Simulation summary

PBEsol on HSE06 geometries predicts that a nearest-neighbor Y_{Hf}–N_{O} pair in monoclinic hafnium oxide [P21/c, no. 14] (charge -1, spin 1/2, on the O site with 4 Hf at a mean 2.20 Å, about C1 symmetry, nucleus: Hf with 6 O at 2.06 to 2.24 Å and 1 N at 2.22 Å, 2.22 Å from the atom with the most spin) (remark: this charge is never the stable one) has a site spin magnetisation (Voronoi-cell integration) of -0.006 electrons.
r2SCAN on HSE06 geometries predicts that a Ru_{i} center in 4H-silicon carbide (4H polytype, charge -1, spin 1/2, about C1 symmetry, nucleus: C with 4 Si at 1.85 to 1.89 Å, 4.7 Å from the atom with the most spin) has a site spin magnetisation (Voronoi-cell integration) of 0.022 electrons.